[PBEsol in Quantum ESPRESSO on r²SCAN+rVV10 geometries] (001)-oriented polar orthorhombic ZrO2 (space group Pca2_1) between short-circuited (111)-oriented platinum electrodes, 8 cation layers thick, fcc Pt strained to match the film, abrupt interfaces, single domain, polarization referenced to cubic fluorite (remark: the same calculation in HSE06 missed its lab check; the electrode is strained by up to 5.3%; an electrode reconstructed): Schottky barrier for holes Φ_Bp (P toward the contact) = 1.24 eV
[PBEsol on HSE06 geometries] alpha-quartz GeO2 (space group P3121), N on O's site next to N on O's site, charge +1, spin 1/2, about C1 symmetry: integrated spin density summed over all Ge sites = 0.03 electrons, integrated spin density summed over all N sites = 0.89 electrons, integrated spin density summed over all O sites = 0.08 electrons
[ωB97X-D3(BJ)] the product complex of the gas-phase protolysis Cu(iPr-amd) + H2O2 → Cu(OOH) + HiPr-amd, singlet; HiPr-amd: N,N'-diisopropylacetamidine, iPr-amd: N,N'-diisopropylacetamidinate: distance between the H and N atoms that become bonded in the reaction = 1.01 Å, H–N Mayer BO (bond made in the reaction) = 0.98
[PBEsol ΔSCF on r²SCAN+rVV10 geometries] Ru(0001) (clean surface), Cl atom (bonded to Si, and to Ru of the surface; one of 2 alike) of intact adsorbed SiMe2Cl2, surface coverage 0.99 nm⁻² (remark: not checked against measurements; at best metastable, as a reacted form is lower): core-level Cl 2p3/2 binding-energy shift (relative to Cl bonded to Si in gaseous SiMe2Cl2, after adding the adsorbate-free surface's work function) = -0.44 eV
[r²SCAN on HSE06 geometries] wurtzite AlN, C–S complex (CN–SN), charge +1, spin 1/2, about Cs symmetry, nucleus: Al with 3 N at 1.85 to 1.86 Å and 1 S at 2.21 Å, 3.15 Å from the atom with the most spin (remark: the isotropic part lacks core polarization): a_iso(²⁷Al) = 6.25 MHz, ²⁷Al anisotropic hyperfine constant b (A∥ = a + 2b) = 0.58 MHz
[DFT-r2SCAN] ordered Hf0.5Zr0.5O2 (space group Pc, no. 7), oxygen divacancy (VO–VO), O sites coordinated by 2 Hf + 1 Zr (mean bond 2.11 Å) and by 2 Hf + 2 Zr (mean bond 2.19 Å), magnetic moment 1 μB for q = -1 and 0 μB for q = -2, q = -1 in its metastable geometry (remark: one charge is never the lowest (negative U); such values missed their lab check): ΔE_rel at q = -1, initial geometry q = -2 = 0.69 eV, S_HR in charge state -1, from the geometry of charge state -2 = 25, accepting-mode phonon energy ħΩ for charge state -1, along the -1/-2 configuration coordinate = 19 meV, ΔE_rel at q = -2, initial geometry q = -1 = 0.64 eV, S_HR in charge state -2, from the geometry of charge state -1 = 23, accepting-mode phonon energy ħΩ for charge state -2, along the -1/-2 configuration coordinate = 18 meV
[PBEsol ΔSCF on r²SCAN+rVV10 geometries] Cu(111) (clean surface), surface Cu atom (bonded to 9 Cu, and to O of the adsorbate; 0.1 Å above the adsorbate-free surface's top heavy atom; one of 2 alike) beside the adsorbed product of the step OH* → O* + H* (earlier: OH is adsorbed alone), surface coverage 1.14 nm⁻² (remark: the product may have lower forms): Cu 2p3/2 core-level binding energy relative to E_F (calibrated against one experimental peak) = 932.44 eV, copper 2p3/2 core-electron binding energy shift (ΔCEBE) from the same level in the substrate = -0.38 eV
[rev-vdW-DF2] a single Zn adatom on Si(100)-(2×1), with one H on each dimer atom (remark: the same calculation in r2SCAN+rVV10 missed its lab check on metal adatoms): E_ads (vs. isolated atom, negative = bound) = -0.157 eV
[RPBE] diffusion of the interstitial C along the coincidence interface of C54 TiSi2(001) with bcc Ta(110), matched at 6:15 surface cells, rotated by 10.7°, Ta strained by 1.6% and 0.2%, with a the shortest axis and c the longest (remark: the same calculation in r2SCAN missed its lab check; an idealized interface; the defect probably lies lower away from the interface): segregation energy relative to the same defect in bulk TiSi2 (negative = favourable) = -3.13 eV
[DFT-r2SCAN] CoSi2 (space group Fm-3m), cleavage through a sheet of Zr on Co sites in the (111) plane, fluorite-type structure, 2.05 Zr per nm² or 1 per 4 primitive cells of the plane, neutral cell, cut between atomic planes 1.53 Å apart, with Si outermost on both sides (remark: not checked against measurements): change in relaxed work of separation per Zr atom (bulk-to-surface segregation energy, negative if embrittling) = -2.05 eV, relative change in relaxed cleavage energy compared with the pristine crystal = -20.0 %, energy per unit cross-sectional area to cleave into two relaxed surfaces = 2.69 J m⁻²
[DFT-r2SCAN] interstitial H in amorphous In-Ga-Mg oxide (In:Ga:Mg = 1:1:1), Fermi level at the conduction band minimum, against ½H2 (remark: a learned potential made the glass; not checked against measurements): σ of the defect formation energy E^f over all sampled sites for q = +1 = 0.27 eV, standard deviation of the formation energy over sites in charge state -1 (only hydride configurations counted for charge -1) = 0.24 eV
[HSE06 ΔSCF on r²SCAN+rVV10 geometries] monoclinic HfO2(-111) hydroxylated to 2.3 bridged and 2.3 terminal OH groups/nm², O atom (bonded to S, and to Hf of the surface; one of 2 alike) of intact adsorbed SO2, surface coverage 0.76 nm⁻² (remark: not checked against measurements): ΔBE(O 1s) vs. O bonded to S in SO2(g) = -3.06 eV